With r2SCAN+rVV10, we obtain for Sr3La4O3 (I4/mmm) a density of 5.82 g/cm³, an energy above competing phases of 127 meV/atom, a cohesive energy of 4.88 eV/atom and a states at Fermi level of 0.41 per eV per atom.
Calculations on Y2Zr3N4 (R-3m) with r2SCAN meta-GGA yield a net magnetic moment of 0.00 μB/atom.